* BiGaSe2Te (Cm): rev-vdW-DF2 Bi-site bond length averaged over the 6 nearest neighbours 3.021 Å